Simulation summary

Mo (Im-3m), ordered substitutional alloy with Ca occupying 1/16 of the Mo sites, neutral Mo15Ca supercell, space group Pm-3m, uniaxial tension along [100], transverse stresses relaxed; r2SCAN; transverse strain perpendicular to the loading direction and to [010] at 1% tensile strain -0.3 %; transverse strain perpendicular to the loading direction and to [010] at 2.5% tensile strain -0.6 %; transverse strain perpendicular to the loading direction and to [010] at 5% tensile strain -1.2 %; transverse strain perpendicular to the loading direction and to [010] at 7.5% tensile strain -1.8 %; transverse strain perpendicular to the loading direction and to [010] at 10% tensile strain -2.5 %; transverse strain perpendicular to the loading direction and to [010] at 12.5% tensile strain -3.2 %